Calculated properties

compound  case  method  shortest B–C bond length [Å]  maximum B–C bond length [Å]  min. B-Ru bond length (to surface) [Å]  longest adsorbate–surface B–Ru bond [Å]  vertical distance above the highest heavy atom of the adsorbate-free surface [Å]
bare RuAl(110) surface  B atom (bonded to 3 C, and to 2 Ru of the surface) of intact adsorbed BMe3, surface coverage 1.00 nm⁻²  r2SCAN+rVV10  1.61  1.65  2.58  2.59  2.1